Computed values

* polar Pca2₁ phase of HfO2 with 6.25 cat.% Ce, clamped to the polar phase's (111) plane at +2% biaxial strain, in its own lowest orientation, one quasi-random Hf30Ce2O64 cell: r²SCAN+rVV10 (remark: not checked against measurements) ΔE relative to the polar Pca2_1 film 0.0 meV per formula unit
* amorphous indium gallium zinc oxide with an atomic ratio of In:Ga:Zn = 2:1:2, O atom (neighbours Ga at 1.93 Å (which has 4 O), Zn at 1.98 Å (4 O), Zn at 1.99 Å (5 O), In at 2.17 Å (6 O); 2.52 Å from the defect) at an O vacancy (charge 0; the missing O was bonded to 1 In, 1 Ga and 2 Zn; nearest metals Zn at 1.5 Å, Ga at 1.7 Å, In at 1.9 Å, Zn at 2.6 Å and Zn at 3.6 Å), 1 eV broadening, energy scale calibrated to ZnO's measured peak: LAK with a full core hole on r²SCAN geometries (remark: such values missed their lab check; a learned potential made the glass) O K-edge XANES onset energy at σ = 0.25 Mb 532.07 eV, O K-edge absorption centroid position in the 528–548 eV window 538.84 eV, energy of the 1st of 2 peaks in the oxygen K-edge X-ray absorption spectrum 535.4 eV, O K-edge absorption peak energy (2nd of 2 peaks) 545.0 eV